[r2SCAN+rVV10] tetragonal Be2 Co1 Ni1 [P4/mmm, tetragonal]: volume per atom = 8.5 Å³ per atom
[HSE06] monoclinic Nb1 Se8 Sr1 Ti1 Tl5 [P21, monoclinic]: computed energy gap = 2.34 eV
[r2SCAN+rVV10] Mg2PdAgGeSb [I212121]: reflectance contrast between polarisations at 633 nm = 4 points, redness minus yellowness (a* − b*) = 60
[r2SCAN] hexagonal Hg2 Th1 [P63/mmc, hexagonal]: crystal density = 13.56 g cm⁻³, energy above the convex hull of competing phases = -57 meV per atom, E_coh per atom = 2.65 eV atom⁻¹, Fermi-level density of states = 0.25 per eV per atom
[r2SCAN] monoclinic Ni3 O5 Si1 [C2/m, monoclinic]: B0 = 183 GPa
[r2SCAN] Na2AgAuSe2 [C2/m]: magnetic moment per atom = 0.00 μB per atom
[HSE06] orthorhombic La1 P3 Si1 [Pna21, orthorhombic]: computed energy gap = 1.08 eV
[r2SCAN] tetragonal Cu1 Ga4 Sc1 [I4/mmm, tetragonal]: electrical resistivity due to phonon scattering at 300 K in the direction of highest conductivity, calculated with r²SCAN = 11.40 μΩ-cm, resistivity anisotropy ρ_max/ρ_min (r2SCAN) = 1.66, phonon-limited resistivity at 77 K from the Ziman formula (r2SCAN) = 2.22 μΩ-cm, phonon-limited temperature coefficient of resistivity α (r2SCAN, 300 K) = 0.358 % per K, Drude momentum relaxation time at T = 300 K calculated with r²SCAN = 10.2 fs, unscreened plasma frequency ωp from the r²SCAN functional = 6.05 eV
[r2SCAN+U with independent particles and r2SCAN+U's gap, where absorption reaches 1 per μm] rhombohedral Ca2 Fe1 O6 Os1 [R32, rhombohedral] (remark: by direct transitions alone, 0.05 eV above the indirect gap): photon energy at α = 1 × 10⁴ cm⁻¹ = 1.33 eV
[Boltzmann transport at a constant relaxation time (r2SCAN's bands fitted to HSE06's, with spin-orbit coupling)] alpha-tin monosulfide, temperature: 600, bands: hse06, doping: 19: p-type Seebeck coefficient S (10¹⁹ cm⁻³, 600 K, CRTA) = 397 μV/K, hole conductivity effective mass at 600 K and a carrier concentration of 10¹⁹ cm⁻³ = 0.57 m_0, Nv*K* for 10¹⁹ holes/cm³ at T = 600 K = 2.7, maximum p-type power factor at 600 K (τ = 10 fs) = 22.0 μW/(cm K²), maximum p-type power factor along the best axis at 600 K (τ = 10 fs) = 40.7 μW/(cm K²), thermoelectric power factor (PF) anisotropy ratio, best/worst axis, with hole doping optimised for the best axis (T = 600 K) = 5.9
[r2SCAN+rVV10] CdSnTe2 [I-42d]: volume per atom = 34.0 Å³ per atom
[r2SCAN] BaAg4Al [P-6m2]: ω_max(Γ) without LO-TO splitting = 213 cm⁻¹, wavenumber of the softest optical phonon = 19 cm⁻¹, in-phase vibration frequency of Ba and its periodic replicas = 77 cm⁻¹
[r2SCAN] ZnAl3ZrN5 [R3m]: crystal density = 4.57 g cm⁻³, energy above the convex hull of competing phases = 24 meV per atom, E_coh per atom = 5.59 eV atom⁻¹
[r2SCAN] orthorhombic Ge1 Ir1 P1 (110) surface [Pmn21, orthorhombic]: workfunction = 4.93 eV
[r2SCAN+rVV10] monoclinic Bi2 F8 Hg4 O2 Ta1 [Pc, monoclinic]: volume per atom = 16.9 Å³ per atom
[r2SCAN] Li2BeBCN [P-6m2]: volume per atom = 7.7 Å³ per atom